Calculated properties

compound; symmetry; system; functional; remark; result
orthorhombic SmCoGe (samarium cobalt germanide); Pnma; (100) surface, 3.6 Å slab; PBEsol+SOC; doubtful; "density of states within about 0.2 eV of the Fermi level 3.683 states/eV per atom; largest spin moment on one atom 5.437 μB; largest orbital moment on one atom, in size 1.905 μB"
orthorhombic CaZnO2 (calcium zinc oxide); Pnma; -; HISS; -; computed smallest direct gap 4.727 eV
Ti2Nb2CN3; P4mm; O substituting for N (site 3 of 3), 1 in 12; DFT (r2SCAN); -; density of states within about 0.4 eV of the Fermi level 0.446 states/eV per atom
cubic Rb2KCoH6 (rubidium potassium cobalt hydride); Fm-3m; (110) surface, 8.8 Å slab; hybrid DFT (HSE06); -; computed band gap 2.91 eV
monoclinic Mg2B (magnesium boride); C2/m; (010) surface, 9.4 Å slab; DFT (r2SCAN); -; surface energy 1.25 J/m²
cotunnite HfO2; Pnma; Na substituting for Hf, 1 in 8; DFT (r2SCAN); -; "lattice constant a 5.570 Å; lattice constant b 3.334 Å; lattice constant c 6.548 Å; mean distance from the doped site to its 9 nearest neighbours 2.423 Å; change in volume per atom 2.283 %"
tetragonal ordered RuGe0.125Si0.875; P4/mmm; neutral vacancy on the Si sublattice (site 4 of 5), supercell size: 32 atoms; DFT (r2SCAN); -; density of states within about 0.4 eV of the Fermi level 0.252 states/eV per atom
orthorhombic PbGe2Si5; Fmm2; -; DFT (PBEsol); -; volume 22.7 Å³ per atom
beta-CoGa; -; Zr-on-Co substitution, site fraction 1/16; DFT (r2SCAN); doubtful; "density of states within about 0.4 eV of the Fermi level 0.374 states/eV per atom; spin polarisation near the Fermi level 21.88 %; net spin moment of the cell 6.303 μB; largest spin moment on one atom 1.247 μB"
LaZnNiGe2; I-4m2; In substituting for Zn, 1 in 5; optB88-vdW; doubtful: it includes the strain energy of another functional's geometry; substitution energy 0.94 eV
monoclinic La4SnAsS2; P2/m; P-on-As substitution, site fraction 1/4; DFT (PBEsol); -; density of states within about 0.4 eV of the Fermi level 0.402 states/eV per atom
monoclinic ordered Ta0.5Nb0.5W0.5Mo1.5; P21/m; -; HSEsol; -; density of states within about 0.4 eV of the Fermi level 0.419 states/eV per atom
delta-AuSn; P63/mmc; Si-on-Au substitution, site fraction 1/16; hybrid DFT (HSE06); -; substitution energy 1.22 eV
monoclinic Hf-Rh-In compound Hf3Rh4In; C2/m; -; DFT (PBEsol); -; density of states within about 0.4 eV of the Fermi level 0.698 states/eV per atom
orthorhombic Ca-Rh-Ga-Sn compound Ca2Rh4GaSn3; C222; -; DFT (PBEsol); -; density of states within about 0.4 eV of the Fermi level 0.498 states/eV per atom
orthorhombic Mn-Fe-Al compound MnFeAl2; Cmcm; neutral vacancy on the Fe sublattice, supercell size: 32 atoms; DFT (r2SCAN); -; "density of states within about 0.4 eV of the Fermi level 0.583 states/eV per atom; spin polarisation near the Fermi level -34.94 %; net spin moment of the cell 37.3 μB; largest spin moment on one atom 3.288 μB"